Computed values

compound	symmetry	case	functional	ionization potential [eV]
monoclinic YSb₃Se₆	P2₁/m	(001) facet	r2SCAN+rVV10	5.54